First-principles data

PdRb$_{4}$As$_{2}$S$_{8}$ (space group P-1) by HSE06 => calculated band gap 2.84 eV